Compound & Symmetry & System & Method & Remark & Surface energy [J/m²] \\
\hline
SrTiF₆ (strontium hexafluorotitanate) & R3̄m & (112̄0)-oriented surface, 14.3 Å film & r2SCAN & - & 0.19 \\
Ag₃La₄Pd (110) & P4/mmm & 5.3 Å film & PET-OMat-S (machine-learned potential) & - & 0.57 \\
AgTe₆Ti₃ (101̄0) & R3̄ & 7.6 Å film & PBEsol & - & 0.52 \\
AlBN2 & P-4m2 & (100) surface, 12.6 Å film & LDA & doubtful: it includes the strain energy of another functional's geometry & 2.46 \\